amorphous SiO2 with 4.1 OH per nm², bis(cyclopentadienyl)ruthenium adsorbed on a full inhibitor layer of bis(dimethylamino)dimethylsilane (bound by SiMe2(NMe2)2 + H* → SiC4H12N* + C2H7N; 2.1 per nm²), 1.45 nm² cell, gas at 10 Pa by transition-state theory on HSE06-D3(BJ)//r2SCAN+rVV10 (remark: not checked against measurements; one patch of a glass that a learned potential made; the slab has a lower form; with estimated vibrations) → log10 θeq of the intact molecule at 250 °C, neglecting reactions -5.7
crystalline Si3Ge (P-4m2) with 2.5×10²⁰ cm⁻³ of Al impurities at 0.694% Si-site occupancy, ordered alloy, periodic array of neutral dopants, site beside 2 Si and 2 Ge, at the undoped r2SCAN lattice, site symmetry mm2, no spin-orbit coupling by LAK on r2SCAN geometries (remark: not checked against measurements; another form is close in energy, and other methods may prefer it) → host-core-aligned shift of the valence band maximum (VBM) with doping 0.062 eV, Bloch character retained by the valence band edge 91 %, atom-projected weight of Al at the valence band edge EV 1.8 %, change in CBM energy due to doping, with the host atom cores as reference 0.018 eV, unfolded spectral weight of the conduction band minimum 99 %, Al character of the CBM 0.3 %
Ir (Fm-3m), Ti_Ir-N_i pair, 108-site supercell by PBEsol on rescaled r2SCAN geometries (remark: not checked against measurements) → Eb of the most stable configuration found (Eb > 0 for attraction) 0.340 eV
bare W(110), C atom (in CO; bonded to O, and to 4 W of the surface) of reacted tricarbonyl(1,3-cyclohexadiene)ruthenium (split into C8H8O2Ru (on W) and CO (on W)), coverage 0.88 per nm² by r2SCAN on r2SCAN+rVV10 geometries (remark: other products may be lower) → Bader effective charge of carbon in the ground state 0.07 e, Bader charge of C with the core hole (hole charge included) -0.53 e, Bader electron gain ΔN of the adsorbate in response to core ionization (overestimates the transferred charge) 1.09
Sc3MgRu2 (P4/mmm) by TASK (remark: not checked against measurements) → ρλ along the a axis at constant λ 12.6 ×10⁻¹⁶ Ω m², (ρ₀λ)_c, constant mean free path 12.5 ×10⁻¹⁶ Ω m², direction-averaged ρ₀λ product (constant mean free path approximation) 12.6 ×10⁻¹⁶ Ω m²
amorphous HfO2 with 6.7 OH per 100 Å² of surface, reaction O-H* + Hf(NEtMe)4 → O-Hf(NEtMe)3* + HNEtMe (Hf(NEtMe)4 = tetrakis(ethylmethylamido)hafnium) at a full inhibitor layer of acetic acid (bound by AcOH + OH* → C2H3O2* + H2O; 6.7 per nm²), less one molecule per cell,, 1.19 nm² cell, gas at 10 Pa by transition-state theory on HSE06-D3(BJ)//r2SCAN+rVV10 (remark: not checked against measurements; a surface atom is drawn up, over an unknown barrier; crowded by its periodic images; from a constrained structure, not a true saddle; one patch of a glass that a learned potential made; the true top may be higher; with estimated vibrations) → log10 of the rate constant from the adsorbed state in s⁻¹ at 250 °C 2.8
otherwise clean 1 ML Ge/Si(001)-(2×1), reaction GaCH3* → Ga* + CH3* (decomposition of an adsorbed fragment; the group's CH3 moves to a surface Ge atom that is two bonds from its site) bridging the two atoms of one dimer (Ge and Ge), 2.36 nm² cell by transition-state theory on r2SCAN+rVV10 (remark: this method missed its lab check on barriers; the surface rearranged as it relaxed) → common logarithm of the rate constant in s⁻¹ for going from the path's initial state over the barrier at 400 °C 5.8, common logarithm of the rate constant in s⁻¹ for going from the path's initial state over the barrier at 600 °C 7.4, common logarithm of the rate constant in s⁻¹ for going from the path's initial state over the barrier at 800 °C 8.4, common logarithm of the rate constant in s⁻¹ for going from the path's initial state over the barrier at 1000 °C 9.1
dissociative electron ionisation of an isolated SiH2(CF3) molecule giving neutral SiH(CF3), H⁺ and 2 outgoing electrons by PBE0-D3(BJ)//ωB97X-D3(BJ) (remark: not checked against measurements) → thermochemical threshold at 0 K 16.56 eV
CoSi2 (Fm-3m), freestanding (100) thin film (t = 1.24 nm), 9 atomic layers, both faces Si-terminated, with 7.1 H atoms/nm² adsorbed in an ordered layer on the top face, 300 K, current along [011], by projection on atomic spheres by r2SCAN meta-GGA → fraction of the ballistic conductance carried by the adsorbed H atoms 0.2 %, proportion of the total ballistic conductance G_bal in atomic plane 1 from the top (a plane of silicon) 7.9 %, proportion of the total ballistic conductance G_bal in atomic plane 2 from the top (a plane of cobalt) 18.0 %, proportion of the total ballistic conductance G_bal in atomic plane 3 from the top (a plane of silicon) 4.2 %, proportion of the total ballistic conductance G_bal in atomic plane 4 from the top (a plane of cobalt) 14.5 %, proportion of the total ballistic conductance G_bal in atomic plane 5 from the top (a plane of silicon) 4.1 %
bare TiN(100) compared with a-Si3N4 terminated by 4.3 NH2 and 4.3 NH groups per nm², initial uptake of RuO4 after the inhibitor trichloro(propyl)silane (100 Pa; a full layer wherever it stays), precursor at 10 Pa by transition-state theory on optB88-vdW//r2SCAN+rVV10 (no better than guessing on published processes) (remark: r2SCAN+rVV10 missed its lab check on sticking probabilities; first steps on ideal surfaces, not a film's selectivity; one patch of a glass that a learned potential made; the limits are for a further step that takes 1 s or no time; the slab has a lower form; this approach missed its lab check on selectivity; uptake on Si3N4 may be too low; uptake on TiN(100) may be too high) → lower limit of log10 of the uptake rate on TiN(100) over that on Si3N4 at 350 °C 8.6, log10 of the TiN(100)/Si3N4 uptake rate ratio, upper limit, at 350 °C 10.3
monoclinic P21/c ZrO2 with 18.8% cation-site Lu doping and 4.69% of O sites vacant for charge compensation, stress-free, one quasi-random Zr26Lu6O61 cell by r2SCAN meta-GGA (remark: not checked against measurements; the monoclinic phase is strongly distorted) → average high-frequency dielectric constant ε∞ 4.62
gas-phase dissociative electron attachment e⁻ + W(OMe)3 → W(OMe)2⁻ + OCH3 by ωB97M-V//ωB97X-D3(BJ) (remark: not checked against measurements) → thermochemical threshold at 0 K 3.49 eV
AlN(10-10), initially unterminated, after 1.1 N/nm² were exchanged for 3 Cl each, reaction N(surface) + 3 HCl(g) → 3 Cl(surface) + NH3(g), 0.93 nm² cell by RPBE//r2SCAN+rVV10 (remark: not checked against measurements) → mean reaction energy between zero coverage and this coverage -4.29 eV
an O vacancy near the interface of amorphous HfO2 on amorphous Al2O3, 1.9 Å into the amorphous Al2O3 from interface 1, total charge 0, reaction: the O vacancy + H2 → 2 H on its cations by HSE06 hybrid DFT (remark: one path at one site in one model; not checked against measurements) → energy barrier from the initial state to the transition state 0.91 eV, back-reaction barrier, Eb,rev 2.04 eV, energy change of the reaction (products minus reactants) -1.13 eV
monolayer MoTe2 with an adsorbed Ir_6 cluster, unreacted with the surface by rev-vdW-DF2 (remark: the same calculation in r2SCAN+rVV10 missed its lab check; rests on an intact structure that is metastable against reacting with the surface; the flat form isn't level) → energy of the heaped or upright form less the flat-lying form -1.16 eV
c-In2O3, sodium atom occupying an indium lattice site, charge -1, spin 1/2, on the In site with 6 O at a mean 2.18 Å, about C1 symmetry, nucleus: O with 3 In at 2.16 to 2.40 Å and 1 Na at 2.48 Å, with the most spin by HSE06 hybrid DFT (remark: this charge is never the stable one) → ¹⁷O isotropic hyperfine coupling constant -40.1 MHz, oxygen-17 anisotropic hyperfine constant b, defined by A∥ = a + 2b -122 MHz, e²qQ/h for ¹⁷O -14.1 MHz, η 0.23, Voronoi spin population of the atom 0.832 electrons, spin-up minus spin-down s occupation in the atom's PAW sphere 0.011 electrons
Si2N2O (Cmc21), N on O's site next to interstitial H, charge -1, spin 1/2, about Cs symmetry, nucleus: N with 3 Si at 1.71 to 1.76 Å, 1.76 Å from the atom with the most spin, mean of 2 alike by HSE06 hybrid DFT (remark: this charge is never the stable one) → integrated p spin density inside the atomic PAW sphere 0.010 electrons
gas-phase dissociation SeH(OtBu)⁻ → SeH + OtBu⁻ by ωB97M-V//ωB97X-D3(BJ) (remark: not checked against measurements) → dissociation energy at 0 K 0.99 eV
the reaction CHCHN* → C2H2* + N* on Si-terminated NiSi2(111) by rev-vdW-DF2 (remark: not checked against measurements) → reaction energy E_rxn, non-interacting separate adsorbates 1.12 eV
InGaZnO4 (P2/m), antisite zinc on the indium sublattice, Ga and Zn ordered in rows, charge +1, spin 1, on the In site with 6 O at a mean 2.19 Å, about Cs symmetry, nucleus: Zn with 4 O at 1.95 to 2.06 Å, 2.06 Å from the atom with the most spin, mean of 2 alike by HSE06 hybrid DFT → ⁶⁷Zn quadrupolar coupling constant CQ 19.3 MHz, η 0.18, Voronoi spin population of the atom 0.027 electrons, spin-up minus spin-down s occupation in the atom's PAW sphere -0.009 electrons, d-projected spin magnetization within the atom's PAW sphere 0.038 electrons
dissociative electron attachment to gas-phase CHClBr2 yielding CHBr2⁻ + Cl by r2SCAN-D4//ωB97X-D3(BJ) (remark: not checked against measurements) → thermochemical threshold at 0 K 1.47 eV
the reaction SiN* → N* + Si* on Ni/Si-terminated NiSi(111) by RPBE//rev-vdW-DF2 → barrier height from the adsorbed reactant to the transition state 0.76 eV
the gas-phase dissociation Mo(O)H2 → Mo(O)H + H by ωB97M-V//ωB97X-D3(BJ) (remark: not checked against measurements) → 0 K bond dissociation energy 2.98 eV
B at a Σ = 7 (321)[-111] symmetric tilt boundary in BCC Mo, substituting on the most compressed Mo site, one solute atom per 0.93 nm² by r2SCAN meta-GGA (remark: this method missed its lab check) → E_seg relative to an interstitial site in bulk Mo (negative if bound) -1.74 eV